DFT results

Formula	Space group	Functional	σ_abs/V for a small spherical nanoparticle in water at λ = 400–700 nm [μm²/μm³]	σ_abs/V for a small spherical nanoparticle in water at λ = 700–1350 nm [μm²/μm³]
FrKTe₄	P4/mmm, #123	r²SCAN+rVV10	31	0.40
YZrGa₃	Cmcm, #63	DFT-r2SCAN	15	6.3
HoP	Fm-3m, #225	DFT-r2SCAN	12	4.6
TiP-type HfAs	P6₃/mmc, #194	DFT-r2SCAN	18	5.3
SrIrCu₃	Cmcm, #63	DFT-r2SCAN	18	5.9
LaNiZn₂Al	Imm2, #44	DFT-r2SCAN	20	5.3
Ba₃Mg₃Zn₈	Immm, #71	DFT-r2SCAN	19	4.0
Ta₄AlC₃	P6₃/mmc, #194	DFT-r2SCAN	15	4.8
SrNiGa	C2/m	DFT-r2SCAN	23	6.8
Pd₆AgAu₅	Cmmm, #65	DFT-r2SCAN	22	5.0
Hf₂Ni₃Sn₂	R3m, #160	DFT-r2SCAN	11	4.3
Zr2IrIn	P4/mmm	DFT-r2SCAN	12	4.2
ErV₂Al₂₀	Fd-3m, #227	DFT-r2SCAN	9.8	2.4
Rb2AgPdF6	Fm-3m	DFT-r2SCAN	27	14
Ca₃RhAl₃Si₂	P-62m, #189	DFT-r2SCAN	16	5.2
LaOs4B4	P42/n	DFT-r2SCAN	8.1	3.3